- β-Ti3Au: optB88-vdW density of states within about 0.4 eV of the Fermi level 1.115 states/eV per atom
- CaGeO3 perovskite [Pnma], Te substituting for Ca, 1 in 8: PET-MAD-S 1.6 (machine-learned potential) substitution energy 9.32 eV
- Ti2C (dititanium carbide) [I4_1/amd], Sb on the Ti site (Sb(Ti)), 1 in 16: TM density of states within about 0.4 eV of the Fermi level 0.585 states/eV per atom
- NbVMn2 [P4/mmm]: DFT-PBEsol bulk modulus 247 GPa
- Sc2IrAl [P4/mmm], neutral missing Sc atom (V(Sc)), 32-atom cell, from the pure elements: DFT-PBEsol formation energy 2.51 eV
- In2GaP3 [P2_1], Al on the Ga site (Al(Ga)), 1 in 4: DFT-r2SCAN lattice constant a 4.051 Å, lattice constant b 6.673 Å, lattice constant c 10.77 Å, mean distance from the doped site to its 4 nearest neighbours 2.396 Å, change in volume per atom 0.048 %
- CuGeP2(110) [I-42d], 5.6 Å film: PET-OMAD-S (machine-learned potential) surface energy 0.94 J/m2
- zircon-type lutetium orthovanadate [I4_1/amd], Na on the Lu site (Na(Lu)), 1 in 6: vdW-DF net spin moment of the cell 1.999 μB, largest spin moment on one atom 0.165 μB
- Hf3Se4(010) [C2/m], 8.9 Å film: DFT-HSE06 work function 3.88 eV
- MgLa2Sn8 [P4/mmm]: DFT-PBEsol density of states within about 0.4 eV of the Fermi level 0.539 states/eV per atom
- Ti2NbRh3 [P4/mmm]: DFT-r2SCAN formation energy -0.70 eV/atom
- TiRuTaVO8 [Imm2]: DFT-HSE06 (remark: doubtful) magnetic moment 0.00 μB/atom
- NiAlP, slab cut parallel to the (110) plane, about 12 Å thick (on the ordered crystal's own axes), with In for the outermost Al: DFT-r2SCAN density of states within about 0.2 eV of the Fermi level 0.355 states/eV per atom
- Co5Ni3Si4 [Pm], Sb on the Si site (Sb(Si)) (site 4 of 4), 1 in 8: DFT (LDA) density of states within about 0.4 eV of the Fermi level 0.843 states/eV per atom
- MgCd3Ga5 [Fmm2]: vdW-DF3-opt2 formation energy 0.00 eV/atom
- CsLiTeCl6(11-20) [P312], 6.6 Å film: WC ionization potential 6.41 eV
- B4AlP3As2 [Imm2]: DFT-PBEsol formation energy -0.19 eV/atom
- CoNiCuAl [F-43m], Ga on the Al site (Ga(Al)), 1 in 8: DFT-r2SCAN substitution energy 0.47 eV
- Ca2Mn3FeC4 [C2]: DFT-PBEsol volume 11.2 Å³/atom
- CaZrV2O8(100) [I-4m2], 10.5 Å film: HISS+SOC electron affinity 4.34 eV
- Sn2Pt2S7Te [Cm], neutral S vacancy (site 3 of 5), 24-atom cell, from the pure elements: MS2 (remark: doubtful: it includes the strain energy of another functional's geometry) formation energy 1.87 eV
- YCuSi3 [P2/m], (110) surface, 8.4 Å film: DFT-HSE06 density of states within about 0.2 eV of the Fermi level 0.159 states/eV per atom
- Ba3SiO5 (tribarium silicate) [I4/mcm], Na on the Ba site (Na(Ba)) (10-fold site), 1 in 12: DFT-PBEsol substitution energy 4.15 eV
- K5H4F(100) [Immm], 3.9 Å film: HISS (remark: doubtful: it includes the strain energy of another functional's geometry) surface energy 0.29 J/m2